{"compound": "MoNb2Zn", "space_group": "P4/mmm, #123", "system": "-0.75% [110] uniaxial strain", "method": "DFT (PBEsol)", "frequency of the lowest Γ-point optical mode (negative values denote imaginary frequencies) [cm^-1]": 137.7}
{"compound": "In4Ni4BiSb3", "space_group": "P-43m", "method": "DFT (PBEsol)", "frequency of the lowest Γ-point optical mode (negative values denote imaginary frequencies) [cm^-1]": 57.63}
{"compound": "Cs2Rb2BeAsP", "space_group": "R3m", "system": "+2.25% biaxial strain in the (0001) plane", "method": "DFT (r2SCAN)", "frequency of the lowest Γ-point optical mode (negative values denote imaginary frequencies) [cm^-1]": 28.63}
{"compound": "GeK2MgTe4", "space_group": "I-42m, #121", "system": "with the lattice vectors of K2MgSnTe4", "method": "hybrid DFT (HSE06)", "frequency of the lowest Γ-point optical mode (negative values denote imaginary frequencies) [cm^-1]": 55.26}
{"compound": "Ge5Si3Sn2", "space_group": "R3m, #160", "system": "+0.75% [0001]/[1-100] shear strain", "method": "DFT (PBEsol)", "frequency of the lowest Γ-point optical mode (negative values denote imaginary frequencies) [cm^-1]": 36.15}
{"compound": "ReCoB2", "space_group": "Amm2", "method": "DFT (r2SCAN)", "frequency of the lowest Γ-point optical mode (negative values denote imaginary frequencies) [cm^-1]": 132.1}
{"compound": "AcClS", "space_group": "F-43m, #216", "system": "(111) in-plane biaxial strain of +1%, no out-of-plane cell relaxation", "method": "PET-OMat-S (machine-learned potential)", "frequency of the lowest Γ-point optical mode (negative values denote imaginary frequencies) [cm^-1]": 134.6}
{"compound": "Al5As4In2P3", "space_group": "R3m, #160", "system": "(0001) in-plane biaxial strain of +1%, no out-of-plane cell relaxation", "method": "DFT (PBEsol)", "frequency of the lowest Γ-point optical mode (negative values denote imaginary frequencies) [cm^-1]": 33.50}
{"compound": "Al2As4Sr3", "space_group": "C2/c, #15", "system": "(100)-plane biaxial strain: -0.75%", "method": "DFT (r2SCAN)", "frequency of the lowest Γ-point optical mode (negative values denote imaginary frequencies) [cm^-1]": 57.69, "direction-averaged optical dielectric constant": 8.000, "polarization-averaged long-wavelength refractive index": 2.829}
{"compound": "Al3AuCuNiZr3", "space_group": "P-6, #174", "method": "DFT (PBEsol)", "frequency of the lowest Γ-point optical mode (negative values denote imaginary frequencies) [cm^-1]": 105.4}
{"compound": "F6Li2NaZn", "space_group": "Fm-3m, #225", "method": "SevenNet-0 (machine-learned potential)", "frequency of the lowest Γ-point optical mode (negative values denote imaginary frequencies) [cm^-1]": -232.9}
{"compound": "PtW2", "space_group": "I4/mcm, #140", "system": "with the lattice vectors of W2Co", "method": "hybrid DFT (HSE06)", "frequency of the lowest Γ-point optical mode (negative values denote imaginary frequencies) [cm^-1]": 98.94}